| Crystal | Symmetry | Case | Method | Remark | Result |
|---|---|---|---|---|---|
| a Si dangling bond (backed by three O) with added S near the interface of SiO2 on Si0.75Ge0.25(110) strained to Si | - | 4.3 Å into the amorphous SiO2 from interface 2 | HSE | one site in one model; this method missed its lab check | isotropic hyperfine coupling constant A$_{iso}$ of the 33S nucleus with the most spin density, charge state 0 13.7 MHz |
| tantalum disilicide | P6$_2$22, No. 180 | substitutional Y on the Ta site | r²SCAN | - | Bader charge on Y 1.33 e; local magnetic moment on Y 0 μB; relaxation volume 11.6 Å3; shortest Y-Si interatomic distance 2.68 Å; shortest Y-Ta interatomic distance 3.25 Å |